{"formula": "rhombohedral Pd4ZnAl3", "sg": "No. 166", "xc": "HSE06, intrinsic part, bands filled at 300 K", "spin Hall conductivity (HSE06) [ħ/e S/cm]": -20, "HSE06 spin Hall conductivity with spin polarization parallel to the spin current [ħ/e S/cm]": 47}
{"formula": "Hf4C3", "sg": "R-3m", "xc": "HSE06, intrinsic part, bands filled at 300 K", "spin Hall conductivity (HSE06) [ħ/e S/cm]": -281, "HSE06 spin Hall conductivity with spin polarization parallel to the spin current [ħ/e S/cm]": 24}
{"formula": "rock-salt TaC", "sg": "Fm-3m", "xc": "HSE06, intrinsic part, bands filled at 300 K", "spin Hall conductivity (HSE06) [ħ/e S/cm]": -246, "HSE06 spin Hall conductivity with spin polarization parallel to the spin current [ħ/e S/cm]": 0}
{"formula": "ScTe3", "sg": "Cmcm", "xc": "HSE06, intrinsic part, bands filled at 300 K", "spin Hall conductivity (HSE06) [ħ/e S/cm]": 105, "HSE06 spin Hall conductivity with spin polarization parallel to the spin current [ħ/e S/cm]": 107}
{"formula": "ZrGeTe", "sg": "P4/nmm", "xc": "HSE06, intrinsic part, bands filled at 300 K", "spin Hall conductivity (HSE06) [ħ/e S/cm]": -288, "HSE06 spin Hall conductivity with spin polarization parallel to the spin current [ħ/e S/cm]": 65}
{"formula": "orthorhombic Mg8Ag", "sg": "No. 63", "xc": "HSE06, intrinsic part, bands filled at 300 K", "spin Hall conductivity (HSE06) [ħ/e S/cm]": 82}
{"formula": "monoclinic Ag7Al3", "sg": "No. 12", "xc": "HSE06, intrinsic part, bands filled at 300 K", "spin Hall conductivity (HSE06) [ħ/e S/cm]": 30, "HSE06 spin Hall conductivity with spin polarization parallel to the spin current [ħ/e S/cm]": 110}
{"formula": "orthorhombic copper germanium telluride (Cu2GeTe3)", "sg": "No. 44", "xc": "HSE06, intrinsic part, bands filled at 300 K", "spin Hall conductivity (HSE06) [ħ/e S/cm]": 78, "HSE06 spin Hall conductivity with spin polarization parallel to the spin current [ħ/e S/cm]": 112}
{"formula": "cubic V2MoRu", "sg": "No. 225", "xc": "HSE06, intrinsic part, bands filled at 300 K", "spin Hall conductivity (HSE06) [ħ/e S/cm]": -183, "HSE06 spin Hall conductivity with spin polarization parallel to the spin current [ħ/e S/cm]": 0}
{"formula": "Ta2Si", "sg": "I4/mcm", "xc": "HSE06, intrinsic part, bands filled at 300 K", "spin Hall conductivity (HSE06) [ħ/e S/cm]": -1412, "HSE06 spin Hall conductivity with spin polarization parallel to the spin current [ħ/e S/cm]": 47}
{"formula": "hexagonal BaSn3", "sg": "No. 194", "xc": "HSE06, intrinsic part, bands filled at 300 K", "spin Hall conductivity (HSE06) [ħ/e S/cm]": -19, "HSE06 spin Hall conductivity with spin polarization parallel to the spin current [ħ/e S/cm]": 214}
{"formula": "1T-titanium ditelluride", "xc": "HSE06, intrinsic part, bands filled at 300 K", "spin Hall conductivity (HSE06) [ħ/e S/cm]": -100, "HSE06 spin Hall conductivity with spin polarization parallel to the spin current [ħ/e S/cm]": 25}
{"formula": "HfVP", "sg": "Pnma", "xc": "HSE06, intrinsic part, bands filled at 300 K", "spin Hall conductivity (HSE06) [ħ/e S/cm]": -931, "HSE06 spin Hall conductivity with spin polarization parallel to the spin current [ħ/e S/cm]": 169}
{"formula": "tetragonal ordered Ta1.5Nb0.5Se", "sg": "No. 99", "xc": "HSE06, intrinsic part, bands filled at 300 K", "spin Hall conductivity (HSE06) [ħ/e S/cm]": -648, "HSE06 spin Hall conductivity with spin polarization parallel to the spin current [ħ/e S/cm]": 560}
{"formula": "cubic Ta6RhAu", "sg": "No. 200", "xc": "HSE06, intrinsic part, bands filled at 300 K", "spin Hall conductivity (HSE06) [ħ/e S/cm]": -279, "HSE06 spin Hall conductivity with spin polarization parallel to the spin current [ħ/e S/cm]": 46}
{"formula": "tiemannite (mercury selenide)", "xc": "HSE06, intrinsic part, bands filled at 300 K", "spin Hall conductivity (HSE06) [ħ/e S/cm]": -6, "HSE06 spin Hall conductivity with spin polarization parallel to the spin current [ħ/e S/cm]": 0}
{"formula": "B2 rhodium aluminide", "xc": "HSE06, intrinsic part, bands filled at 300 K", "spin Hall conductivity (HSE06) [ħ/e S/cm]": 32, "HSE06 spin Hall conductivity with spin polarization parallel to the spin current [ħ/e S/cm]": 0}
{"formula": "trigonal Sc2Rh3In", "sg": "No. 164", "xc": "HSE06, intrinsic part, bands filled at 300 K", "spin Hall conductivity (HSE06) [ħ/e S/cm]": -215, "HSE06 spin Hall conductivity with spin polarization parallel to the spin current [ħ/e S/cm]": 5}